Crystal, Symmetry, Case, Functional, Defect formation energy [eV]
Cs2HgClBr3, Immm, "neutral Cs vacancy, 35-atom cell, from the pure elements", DFT-LDA, 4.7
Y3Sb, "P1, #1", "neutral H interstitial (H_{i}), Y-rich environment, 32 atoms per supercell", DFT (PBEsol), -1.1